DFT results

Cr2RbCl5 [Cmmm, no. 65] (transition: Néel) was studied in r2SCAN+U+rVV10 fit to orders, where its Curie-Weiss temperature from energy mapping equals -255 K, its magnon bandwidth W from a fit to the energies of magnetic configurations equals 31 meV and its spin-wave speed c from a spin model fitted to the energies of magnetic orderings equals 14.6 km/s.
Within r2SCAN+rVV10 fit to orders, BaMnBeAs2 [P4/nmm] (transition: Néel) is found to have a Curie-Weiss temperature from energy mapping of -2495 K.
Within r2SCAN+U+rVV10 fit to orders, potassium nickel trichloride [P63/mmc, no. 194] is found to have a Curie-Weiss temperature from energy mapping of -40 K.
MnMgCs2F6 [P4/mmm, no. 123] (transition: Néel) was studied in r2SCAN+U fit to orders, where its Curie-Weiss temperature from energy mapping equals -29 K, its magnon bandwidth W from a fit to the energies of magnetic configurations equals 3 meV and its spin-wave speed c from a spin model fitted to the energies of magnetic orderings equals 1.9 km/s.
Within r2SCAN fit to orders, Mn2MgAs2 [P-4m2, no. 115] (transition: Néel) is found to have a Curie-Weiss temperature from energy mapping of -2297 K.
Within r2SCAN+rVV10 fit to orders, Ba3MnS5 [P63/m] (transition: Néel) is found to have a Curie-Weiss temperature from energy mapping of -305 K, a magnon bandwidth W from a fit to the energies of magnetic configurations of 29 meV and a spin-wave speed c from a spin model fitted to the energies of magnetic orderings of 13.3 km/s.
Within r2SCAN+U fit to orders, FeLiF4 [I41md, no. 109] (transition: Néel) is found to have a Curie-Weiss temperature from energy mapping of -187 K, a magnon bandwidth W from a fit to the energies of magnetic configurations of 17 meV and a spin-wave speed c from a spin model fitted to the energies of magnetic orderings of 5.8 km/s.
CoRbO2 [Ama2, no. 40] (transition: Néel) was studied in r2SCAN+U fit to orders, where its Curie-Weiss temperature from energy mapping equals -1324 K, its magnon bandwidth W from a fit to the energies of magnetic configurations equals 151 meV and its spin-wave speed c from a spin model fitted to the energies of magnetic orderings equals 52.4 km/s.
Within r2SCAN fit to orders, CoGeS3 [P42/mcm] (transition: Néel) is found to have a Curie-Weiss temperature from energy mapping of -703 K, a magnon bandwidth W from a fit to the energies of magnetic configurations of 86 meV and a spin-wave speed c from a spin model fitted to the energies of magnetic orderings of 28.6 km/s.
Experiment gives MnWO4 (P2/c) a Curie-Weiss temperature of -72.6 K (DC susceptibility Curie-Weiss fit). manganese tungstate [F-43m, no. 216] (transition: Néel) was studied in r2SCAN+U fit to orders, where its Curie-Weiss temperature from energy mapping equals -39 K, its magnon bandwidth W from a fit to the energies of magnetic configurations equals 3 meV and its spin-wave speed c from a spin model fitted to the energies of magnetic orderings equals 1.8 km/s.
As measured, CoO (Fm-3m) has a Curie-Weiss temperature of -330 K (fcc magnetic ion lattice). zinc-blende CoO [F-43m] (transition: Néel) was studied in r2SCAN fit to orders, where its Curie-Weiss temperature from energy mapping equals -855 K and its magnon bandwidth W from a fit to the energies of magnetic configurations equals 60 meV.
VNb2O6 [P42/mnm, no. 136] (transition: Néel) was studied in r2SCAN+rVV10 fit to orders, where its Curie-Weiss temperature from energy mapping equals -41 K.
Mn7Cl8 [R3m, no. 160] (transition: Curie) was studied in r2SCAN+rVV10 fit to orders, where its Curie-Weiss temperature from energy mapping equals -570 K.
Within r2SCAN+U fit to orders, Cr3Fe3O8 [Pmma, no. 51] (transition: Curie) is found to have a Curie-Weiss temperature from energy mapping of -329 K.
Within r2SCAN+U fit to orders, VTiCl6 [R-3, no. 148] (transition: Curie) is found to have a Curie-Weiss temperature from energy mapping of 47 K, a magnon bandwidth W from a fit to the energies of magnetic configurations of 10 meV and a magnon stiffness by total-energy mapping analysis of 66 meV Å².
Within r2SCAN+U fit to orders, K2Mn3F12 [R-3m] (transition: Curie) is found to have a Curie-Weiss temperature from energy mapping of 342 K and a magnon bandwidth W from a fit to the energies of magnetic configurations of 99 meV.
CsVCl3 [P63/mmc] (transition: Néel) was studied in r2SCAN+U+rVV10 fit to orders, where its Curie-Weiss temperature from energy mapping equals -541 K, its magnon bandwidth W from a fit to the energies of magnetic configurations equals 85 meV and its spin-wave speed c from a spin model fitted to the energies of magnetic orderings equals 38.5 km/s.
Experiment gives VF2 (tetragonal, P42/mnm) a Curie-Weiss temperature of -80 K. Within r2SCAN+rVV10 fit to orders, vanadium(II) fluoride [P-31m, no. 162] (transition: Curie) is found to have a Curie-Weiss temperature from energy mapping of -330 K.
Within r2SCAN fit to orders, LuTiO3 [Pnma] (transition: Curie) is found to have a Curie-Weiss temperature from energy mapping of 202 K, a magnon bandwidth W from a fit to the energies of magnetic configurations of 202 meV and a magnon stiffness by total-energy mapping analysis of 247 meV Å².
Within r2SCAN+rVV10 fit to orders, Fe4Rb2Se3S3 [Pm, no. 6] (transition: Néel) is found to have a Curie-Weiss temperature from energy mapping of -2171 K, a magnon bandwidth W from a fit to the energies of magnetic configurations of 293 meV and a spin-wave speed c from a spin model fitted to the energies of magnetic orderings of 110.7 km/s.
CoF3 [C2/c] (transition: Néel) was studied in r2SCAN+U fit to orders, where its Curie-Weiss temperature from energy mapping equals -565 K, its magnon bandwidth W from a fit to the energies of magnetic configurations equals 69 meV and its spin-wave speed c from a spin model fitted to the energies of magnetic orderings equals 22.7 km/s.
Within r2SCAN+rVV10 fit to orders, Mn2KPS [I4mm, no. 107] (transition: Néel) is found to have a Curie-Weiss temperature from energy mapping of -2711 K.